Simulation summary

| crystal | space group | case | theory | remark | d(Au–Si) for the 3 closest Si atoms [Å] | Au–Si stretching force constant for the 3 nearest Si neighbors [eV/Å²] | interatomic distance r(Au–Si) to the 4th closest Si atom [Å] | Au–Si stretching force constant for the 4th nearest Si atom [eV/Å²] |
|---|---|---|---|---|---|---|---|---|
| 4H-carborundum | P6_3mc, No. 186 | gold substitutional on carbon, 4H, hexagonal C site, charge state +3 | HSE06 | from a small supercell, whose images affect the defect strongly | 2.29 | 12.1 | 2.31 | 10.9 |